DFT results

- Ag2NaPS4 (I-42m, tetragonal), Si incorporated on the P sublattice, sublattice concentration 1/4: PBEsol substitution energy -0.66 eV
- Mg14YSc (P4/mmm), neutral O interstitial, 64-atom cell: PBEsol D(E) averaged from about 0.4 eV below to about 0.4 eV above E_F 0.512 states/eV per atom
- AsS2Sc4Si (P2/m, monoclinic), Al incorporated on the Si sublattice, sublattice concentration 1/4: LDA D(E) averaged from about 0.4 eV below to about 0.4 eV above E_F 0.341 states/eV per atom
- AlS2Sn (R-3m, rhombohedral), neutral S-on-Al antisite, 28-atom cell, chemical potentials of the pure elements: r2SCAN E_f 4.74 eV
- YAgSe2 (P-421m), (100) surface, 9.9 Å film: r2SCAN EA 4.37 eV
- S3Zr2 (R-3, rhombohedral), Hf incorporated on the Zr sublattice (site 2 of 3), sublattice concentration 1/16: OFR2 D(E) averaged from about 0.4 eV below to about 0.4 eV above E_F 0.443 states/eV per atom
- Pd6TaTe (P4/mmm, tetragonal): HSE06 D(E) averaged from about 0.4 eV below to about 0.4 eV above E_F 0.353 states/eV per atom
- Ca3Ni2S12Sr5 (R32, rhombohedral): HSE06 (remark: doubtful: two programs disagree under PBEsol) m_h* (harmonic average over directions) 0.676 m_e